Computed values

1. Ba-substituted polar orthorhombic HfO2 with Ba on 3.12% of cation sites and 1.56% of the O sites vacant to compensate it, (111) film at -3% biaxial strain, one quasi-random Hf31BaO63 cell: HSE06 on r2SCAN+rVV10 geometries (remark: not checked against measurements) calculated electronic band gap (counting any defect levels) 5.49 eV
2. wurtzite AlN with Sc on 16.7% of the cation sites, (0001) film at +3% biaxial strain, one quasi-random Al40Sc8N48 cell, lowest unconstrained path found for polarization reversal in 48 formula units: HSE06 on r2SCAN+rVV10 geometries calculated electronic band gap (at the transition state) 4.15 eV
3. P21/c monoclinic phase of ZrO2 with Ba dopants at 3.12% of cation sites and charge-neutralizing O vacancies at 1.56% of sites, clamped to the polar phase's (001) plane at -2% biaxial strain, in its own lowest orientation, one quasi-random Zr31BaO63 cell: HSE06 on r2SCAN+rVV10 geometries (remark: not checked against measurements) calculated electronic band gap (counting any defect levels) 5.31 eV
4. indium-doped wurtzite AlN (25% of cation sites) with dopants only in alternate basal planes, stress-free, Al36In12N48 cell: HSE06 on r2SCAN+rVV10 geometries (remark: this method missed its lab check) calculated electronic band gap (counting any defect levels) 3.30 eV
5. bilayer α-In2Se3 with AbBcA BaCcB stacking (tetrahedral sides facing away from each other), at -1% biaxial strain, sites lettered from the bottom, anions in capitals: DFT-LDA (remark: not checked against measurements; a layer's own planes slip at some shifts, so it may keep its form only by symmetry) calculated electronic band gap 0.52 eV
6. Tb-substituted polar orthorhombic HfO2 with Tb on 12.5% of cation sites and 3.12% of the O sites vacant to compensate it, stress-free, one quasi-random Hf28Tb4O62 cell: DFT-LDA (remark: not checked against measurements; 4f levels left out) calculated electronic band gap (counting any defect levels) 3.81 eV
7. tetragonal P42/nmc HfO2 with Ga and Nb substituting 12.5% and 12.5% of the cations, respectively, stress-free, one quasi-random Hf24Ga4Nb4O64 cell: HSE06 hybrid DFT (remark: not checked against measurements; the tetragonal cell is distorted, and is tetragonal only on average) calculated electronic band gap (counting any defect levels) 4.93 eV
8. a (111) superlattice of rock-salt MgO and BeO, 3 and 1 cation planes in turn, stress-free, space group C2/m: HSE06 on r2SCAN+rVV10 geometries (remark: not checked against measurements; the rock-salt cell is probably only metastable) calculated electronic band gap 6.55 eV